DFT results

binary-encounter-Bethe (BEB) theory on Hartree-Fock orbitals with an ωB97M-V threshold gives gaseous RuH2Cl (name: chlorodihydridoruthenium) (remark: not checked against measurements; Hartree-Fock's electronic state may differ from DFT's; a species has a lower, rearranged form) a total electron-impact ionization cross section at 10 eV of 0.0790 Å², a total electron-impact ionization cross section at 12 eV of 0.396 Å², a total electron-impact ionization cross section at 15 eV of 1.65 Å², a total electron-impact ionization cross section at 20 eV of 4.01 Å², a total electron-impact ionization cross section at 30 eV of 6.90 Å² and a total electron-impact ionization cross section at 50 eV of 9.08 Å². B2GP-PLYP-D3(BJ)//ωB97X-D3(BJ) gives gaseous InMeI2 (name: diiodo(methyl)indium) (remark: not checked against measurements) a vertical ionization energy of 9.18 eV, an adiabatic ionization energy of 8.74 eV and an adiabatic electron affinity of 1.70 eV.